DFT results

interstitial F at the Σ3 (112)[1-10] symmetric tilt grain boundary in CsCl-type RuAl, one solute atom per 0.87 nm² by r2SCAN (remark: not checked against measurements; the host has moments that may be an artifact) -> segregation energy at the most stable site, relative to an interstitial site in bulk RuAl (negative = favourable) -1.40 eV